First-principles data

formula & space group & case & theory & remark & result \\
\hline
MgTi5Ga3 & P63/mcm & (10-10) surface & RPBE & on the Ti2Ga side of (10−10), with the saddle 0.26 eV below the gas & activation barrier Ea for dissociating gaseous H2O on the surface, calculated with the RPBE functional 0.00 eV \\
AlB2-type TaB2 & P6/mmm & (10-11) surface & RPBE & on (10−11), O next to Ta, H to B and Ta & activation barrier Ea for dissociating gaseous H2O on the surface, calculated with the RPBE functional 0.28 eV; ΔE‡(H2O* dissociation, RPBE) 0.70 eV; RPBE transition-state energy for H2O dissociation 0.28 eV; dissociative chemisorption energy of H2O with fragments on neighbouring sites at the RPBE level -0.45 eV \\
(101) L10 NiPt surface & P4/mmm, No. 123 & - & RPBE & on (101), O next to Ni, H to Pt & activation barrier Ea for dissociating gaseous H2O on the surface, calculated with the RPBE functional 0.89 eV; ΔE‡(H2O* dissociation, RPBE) 1.00 eV; RPBE transition-state energy for H2O dissociation 0.89 eV \\
(001) Y3AsTe3 surface & P21/m, No. 11 & - & RPBE & on (001), O next to Y, H to Te and Y & activation barrier Ea for dissociating gaseous H2O on the surface, calculated with the RPBE functional 0.35 eV; ΔE‡(H2O* dissociation, RPBE) 0.96 eV; RPBE transition-state energy for H2O dissociation 0.348 eV; dissociative chemisorption energy of H2O with fragments on neighbouring sites at the RPBE level 0.18 eV \\
(001) TaNb2Au surface & Cmmm, No. 65 & - & RPBE & on (001), next to Nb & activation barrier Ea for dissociating gaseous H2O on the surface, calculated with the RPBE functional 0.89 eV; ΔE‡(H2O* dissociation, RPBE) 0.99 eV; RPBE transition-state energy for H2O dissociation 0.885 eV; dissociative chemisorption energy of H2O with fragments on neighbouring sites at the RPBE level -1.09 eV \\
(001) BaNb7O9 surface & P4/mmm, No. 123 & - & RPBE & on the BaO side of (001), with the saddle 0.54 eV below the gas & activation barrier Ea for dissociating gaseous H2O on the surface, calculated with the RPBE functional 0.00 eV \\
ScRuSn & I4/mmm & (001) surface & RPBE & on (001), O next to Sc, H to Sc and Sn & activation barrier Ea for dissociating gaseous H2O on the surface, calculated with the RPBE functional 0.41 eV; ΔE‡(H2O* dissociation, RPBE) 0.94 eV; RPBE transition-state energy for H2O dissociation 0.41 eV \\